RPBE//rev-vdW-DF2 run on reaction HfI4(g) + 2 SiH2I2(g) → HfSi2(s) + 2 H2(g) + 8 I(g) (remark: this method missed its lab check, putting depositions too far uphill) finished: ΔE_el for the reaction = 14.10 eV, Gibbs free energy of reaction at 200 °C and 1 bar partial pressure of each gas = 10.86 eV, Gibbs free energy of reaction at 300 °C and 1 bar partial pressure of each gas = 10.18 eV, Gibbs free energy of reaction at 400 °C and 1 bar partial pressure of each gas = 9.51 eV